Computed values

We ran r2SCAN meta-GGA on BaMgO6Pt2(001) (No. 63) and found that its valence band maximum below the vacuum level is 2.38 eV.
When Ag2CdGeS4 (No. 121) is calculated with r2SCAN meta-GGA, the average volume per atom is 23.0 Å³ per atom.
We ran r2SCAN meta-GGA on Be10N2O7(11-23) (No. 160) (remark: may be polar) and found that its surface energy γ is 1.89 J m-2.
When Co4CuNi3 (No. 187) is calculated with r2SCAN meta-GGA, the average volume per atom is 10.8 Å³ per atom.
We ran r2SCAN meta-GGA on B3BeO2Sc4(11-28) (No. 187) and found that its workfunction is 2.99 eV.
We ran r²SCAN+rVV10 with independent particles and HSE06's gap, at long wavelengths on AsCd2I (No. 156) and found that its IPA birefringence Δn(0) in the static limit is 0.306 and its long-wavelength refractive index (IPA) is 2.82.
We ran r²SCAN+rVV10 on potassium pentavanadate (No. 2) and found that its rigidity modulus is 12 GPa and its tensile modulus is 32 GPa.
We ran r2SCAN meta-GGA on pseudobrookite magnesium dititanate and found that its ρ is 3.66 g/cc, its decomposition energy (negative if stable) is -2 meV/atom and its energy of cohesion is 6.44 eV per atom. As measured, it has a density of 3.66 g/cm³ (theoretical full density).
When KMoO3 (No. 221) (compare: mixture) is calculated with RPBE against the same mixture relaxed again, the E_RPBE(compound) − E_RPBE(competing-phase mixture) is 133 meV/atom.
When SiTc2V(103) (No. 123) is calculated with DFT (PBEsol), the workfunction is 4.65 eV.
We ran r²SCAN+rVV10 on Sc5Sn3O (P63/mcm) and found that its net magnetic moment μ is 0.00 Bohr magnetons per atom.
When Zn3P4S (Pna21) is calculated with r²SCANh, the calculated minimum direct energy gap is 1.83 eV, the ρ is 3.66 g/cc and the decomposition energy (negative if stable) is 110 meV/atom.
We ran HSE06 hybrid DFT on Al2Ca3Ge3O12 (No. 142) and found that its calculated minimum direct energy gap is 5.41 eV. Measurements on Al2Ca3Ge3O12 (garnet, Ia-3d) find an optical gap of 6.0 eV (approximate, absorption edge near 210 nm, diffuse reflectance).
We ran r²SCAN+D4 on hafnium(I) chloride (No. 129) and found that its largest principal value of the plasma frequency tensor is 4.15 eV, its ρλ figure of merit is 17.5 10⁻¹⁶ Ω m², its ρλ along the best axis is 11.9 10⁻¹⁶ Ω m² and its worst-axis ρλ product is 342.4 10⁻¹⁶ Ω m².
We ran r2SCAN meta-GGA on the (010) surface of Ba2PbTiO6 (Amm2) (remark: may be polar) and found that its surface energy γ is 1.23 J m-2.
When F2InNbO2 (No. 29) is calculated with r²SCAN+rVV10, the net magnetic moment μ is 0.00 Bohr magnetons per atom.
We ran DFT-LDA on N3NiSc4 (No. 99) and found that its calculated bandgap energy is 0.00 eV.
We ran strained cells' levels (r²SCAN, without spin-orbit coupling) on AsIMgZn (No. 164) (temperature: 900, bands: hse06, carriers: electrons, doping: 19) and found that its electron deformation potential is 3.1 eV.
When cadmium niobate(211) (No. 227) is calculated with r2SCAN meta-GGA (remark: may be polar), the surface energy γ is 1.28 J m-2.
When LaNb3S6 (P6322) (temperature: 900, bands: hse06, carriers: holes, doping: 19) is calculated with strained cells' stresses (r²SCAN+rVV10), the longitudinal elastic modulus (AMSET input) is 155 GPa.
When InPS2Zn2 (No. 36) is calculated with HSE06 hybrid DFT, the calculated minimum direct energy gap is 2.54 eV and the calculated band gap with SOC is 2.53 eV.
When BiGe2InTe6 (No. 146) is calculated with r²SCAN+rVV10, the ρ is 6.26 g/cc, the decomposition energy (negative if stable) is -3 meV/atom and the energy of cohesion is 3.06 eV per atom.
When trifluorophosphine (No. 36) is calculated with r²SCAN+rVV10, the average volume per atom is 15.9 Å³ per atom.
We ran r2SCAN meta-GGA on FGe4H5Pd2Rh2Sr5 (No. 119) and found that its average volume per atom is 18.2 Å³ per atom.
We ran r2SCAN meta-GGA on HfOs2 (No. 194) and found that its Fermi velocity vF is 2.51 10⁵ m/s.
We ran anisotropic Eliashberg theory in r²SCAN on NOZr3 (No. 148) and found that its anisotropic Migdal–Eliashberg critical temperature Tc (r²SCAN, SOC-corrected where applicable) is 5.7 K.
When As9Cl26Sb (No. 1) (gap: HSE06, wavelength: 589, thickness: 500) is calculated with r²SCAN with independent particles and HSE06's gap, at long wavelengths, the long-wavelength refractive index (IPA) is 1.97 and the IPA birefringence Δn(0) in the static limit is 0.242.
We ran rev-vdW-DF2 on AuSi2 (No. 61) and found that its net magnetic moment μ is 0.00 Bohr magnetons per atom.
We ran r2SCAN meta-GGA on the (10-12) surface of Ba3Y4O9 (P6322) (remark: may be polar) and found that its surface energy γ is 1.17 J m-2.
When LaMoO6SrTc (No. 7) is calculated with r²SCAN+U, the largest site-resolved magnetic moment is 1.59 μB, the μ0M is 0.00 T and the lowest energy among non-FM spin configurations, referenced to FM is -202 meV per magnetic atom.
When GeMo2O6 (No. 136) is calculated with r²SCAN+rVV10, the ⟨σ_abs⟩/V over the 400–700 nm band for a small sphere in H₂O is 5.0 μm² per μm³.
When AlCu5Zn4 (No. 123) is calculated with r2SCAN meta-GGA, the formation energy is -0.14 eV per atom.